DFT results

r²SCAN predicts that intermetallic Sr2PdAu3 (Pmm2) has an electrons per atom (filled shells, Pd 4d) of 9.6, a band centre from the Fermi level (filled shells, Pd 4d) of -2.24 eV, an electrons per atom (filled shells, Au 5d) of 9.8 and a band centre from the Fermi level (filled shells, Au 5d) of -4.39 eV.
r²SCAN predicts that potassium orthogermanate (P-1) has an electrons per atom (filled shells, O 2p) of 5.2 and a band centre from the valence band top (filled shells, O 2p) of -1.08 eV.
r2SCAN+rVV10 predicts that the sodium beryllium chloride NaBeCl3 (P-1) has an electrons per atom (filled shells, Cl 3p) of 5.5 and a band centre from the valence band top (filled shells, Cl 3p) of -1.32 eV.
r²SCAN predicts that scheelite gadolinium tantalate has an electrons per atom (filled shells, O 2p) of 4.9 and a band centre from the valence band top (filled shells, O 2p) of -2.10 eV.
r2SCAN+U predicts that AgV2(PO4)(P2O7) (C2/c) has an electrons per atom (filled shells, Ag 4d) of 10, a band centre from the valence band top (filled shells, Ag 4d) of -2.04 eV, an electrons per atom (filled shells, V 3d) of 3.1, a band centre from the valence band top (filled shells, V 3d) of -2.39 eV, an electrons per atom (filled shells, P 3p) of 1.1 and a band centre from the valence band top (filled shells, P 3p) of -7.04 eV.
r2SCAN+U predicts that the thorium uranium oxide Th4UO10 (R-3m) has an electrons per atom (filled shells, Th 6d) of 1.3, a band centre from the valence band top (filled shells, Th 6d) of -4.75 eV, an electrons per atom (filled shells, Th 5f) of 0.6, a band centre from the valence band top (filled shells, Th 5f) of -3.44 eV, an electrons per atom (filled shells, U 6d) of 1.4 and a band centre from the valence band top (filled shells, U 6d) of -4.79 eV.
r²SCAN gives AsGe3La2Rh4 (P-4m2) an electrons per atom (filled shells, As 4p) of 3.4 and a band centre from the Fermi level (filled shells, As 4p) of -4.12 eV.
r2SCAN+rVV10 gives Sr2Sb (I4/mmm) an electrons per atom (filled shells, Sb 5s) of 1.8, a band centre from the Fermi level (filled shells, Sb 5s) of -9.26 eV, an electrons per atom (filled shells, Sb 5p) of 5.0 and a band centre from the Fermi level (filled shells, Sb 5p) of -2.42 eV.
r²SCAN predicts that intermetallic YNi2Ga2 (P4/nmm) has an electrons per atom (filled shells, Y 4d) of 2.0, a band centre from the Fermi level (filled shells, Y 4d) of -2.57 eV, an electrons per atom (filled shells, Ni 3d) of 8.9, a band centre from the Fermi level (filled shells, Ni 3d) of -1.99 eV, an electrons per atom (filled shells, Ga 4s) of 1.2 and a band centre from the Fermi level (filled shells, Ga 4s) of -6.85 eV.
r2SCAN+rVV10 gives CaAl2(CO3)2(OH)4·4H2O (P-1) an electrons per atom (filled shells, Al 3p) of 0.7, a band centre from the valence band top (filled shells, Al 3p) of -5.00 eV, an electrons per atom (filled shells, H 1s) of 0.4, a band centre from the valence band top (filled shells, H 1s) of -6.55 eV, an electrons per atom (filled shells, C 2p) of 1.4 and a band centre from the valence band top (filled shells, C 2p) of -5.78 eV.
r²SCAN gives the nickel indium antimonide Ni8In2Sb (C2/m) an electrons per atom (filled shells, Ni 3d) of 8.9, a band centre from the Fermi level (filled shells, Ni 3d) of -1.72 eV, an electrons per atom (filled shells, In 5s) of 1.2, a band centre from the Fermi level (filled shells, In 5s) of -6.87 eV, an electrons per atom (filled shells, In 5p) of 2.5 and a band centre from the Fermi level (filled shells, In 5p) of -4.05 eV.
r²SCAN predicts that the copper indium zirconium selenide CuInZrSe3 (Cmcm) has an electrons per atom (filled shells, Se 4p) of 4.6 and a band centre from the valence band top (filled shells, Se 4p) of -3.39 eV.
r²SCAN predicts that Al2CrNiRh2Ti2 (P-4m2) has an electrons per atom (filled shells, Rh 4d) of 8.3, a band centre from the Fermi level (filled shells, Rh 4d) of -3.64 eV, an electrons per atom (filled shells, Al 3p) of 2.5 and a band centre from the Fermi level (filled shells, Al 3p) of -3.61 eV.
r2SCAN+rVV10 predicts that C18H17NO2S (P21) has an electrons per atom (filled shells, C 2p) of 2.8, a band centre from the valence band top (filled shells, C 2p) of -5.40 eV, an electrons per atom (filled shells, H 1s) of 0.7, a band centre from the valence band top (filled shells, H 1s) of -6.13 eV, an electrons per atom (filled shells, O 2p) of 4.5 and a band centre from the valence band top (filled shells, O 2p) of -4.45 eV.
r²SCAN predicts that intermetallic Y2Au4Ga3Al (P-4m2) has an electrons per atom (filled shells, Y 4d) of 2.0, a band centre from the Fermi level (filled shells, Y 4d) of -2.37 eV, an electrons per atom (filled shells, Au 5d) of 9.5, a band centre from the Fermi level (filled shells, Au 5d) of -5.42 eV, an electrons per atom (filled shells, Ga 4s) of 1.2 and a band centre from the Fermi level (filled shells, Ga 4s) of -6.99 eV.
r2SCAN+rVV10 gives C3H5CuN4S (P21/c) an electrons per atom (filled shells, H 1s) of 0.6, a band centre from the valence band top (filled shells, H 1s) of -5.81 eV, an electrons per atom (filled shells, S 3p) of 3.8 and a band centre from the valence band top (filled shells, S 3p) of -4.56 eV.
r2SCAN+rVV10 predicts that Cs2NaBiCl6 (Fm-3m) has an electrons per atom (filled shells, Cs 5p) of 6.0, a band centre from the valence band top (filled shells, Cs 5p) of -6.47 eV, an electrons per atom (filled shells, Bi 6s) of 2.0, a band centre from the valence band top (filled shells, Bi 6s) of -8.62 eV, an electrons per atom (filled shells, Bi 6p) of 1.8 and an electrons per atom (filled shells, Cl 3p) of 5.6.
r2SCAN+rVV10 gives indium(III) selenide (P-3m1) an electrons per atom (filled shells, In 5s) of 1.0, a band centre from the valence band top (filled shells, In 5s) of -5.52 eV, an electrons per atom (filled shells, In 5p) of 1.6, an electrons per atom (filled shells, Se 4p) of 4.5 and a band centre from the valence band top (filled shells, Se 4p) of -2.03 eV.
r2SCAN+U predicts that the ytterbium cobalt ruthenium oxide Yb2CoRuO6 (P-1) has an electrons per atom (filled shells, Yb 5d) of 1.0, a band centre from the Fermi level (filled shells, Yb 5d) of -4.91 eV, an electrons per atom (filled shells, Yb 4f) of 13.3, a band centre from the Fermi level (filled shells, Yb 4f) of -1.39 eV, an electrons per atom (filled shells, Co 3d) of 7.2 and a band centre from the Fermi level (filled shells, Co 3d) of -3.70 eV.
r²SCAN predicts that the lanthanum bismuth tantalum oxide LaBi2TaO7 (Imma) has an electrons per atom (filled shells, La 5d) of 1.1, a band centre from the valence band top (filled shells, La 5d) of -3.65 eV, an electrons per atom (filled shells, La 4f) of 0.2, a band centre from the valence band top (filled shells, La 4f) of -2.43 eV, an electrons per atom (filled shells, Bi 6s) of 1.8 and a band centre from the valence band top (filled shells, Bi 6s) of -8.75 eV.
r²SCAN gives the calcium platinum gallium arsenide Ca2Pt4Ga3As (P-4m2) an electrons per atom (filled shells, As 4s) of 1.6, a band centre from the Fermi level (filled shells, As 4s) of -11.70 eV, an electrons per atom (filled shells, As 4p) of 3.7 and a band centre from the Fermi level (filled shells, As 4p) of -4.37 eV.
r2SCAN+rVV10 gives C10H6F2N4 (P-1) an electrons per atom (filled shells, F 2p) of 5.2 and a band centre from the valence band top (filled shells, F 2p) of -7.24 eV.
r2SCAN+rVV10 predicts that intermetallic Cs4RbNaBi2 (P-6m2) has an electrons per atom (filled shells, Cs 5p) of 6.0, a band centre from the valence band top (filled shells, Cs 5p) of -9.98 eV, an electrons per atom (filled shells, Rb 4p) of 6.0, a band centre from the valence band top (filled shells, Rb 4p) of -12.23 eV, an electrons per atom (filled shells, Bi 6s) of 1.8 and a band centre from the valence band top (filled shells, Bi 6s) of -9.05 eV.
r²SCAN gives La3Pt2Au3 (Cmcm) an electrons per atom (filled shells, Au 5d) of 9.6 and a band centre from the Fermi level (filled shells, Au 5d) of -4.80 eV.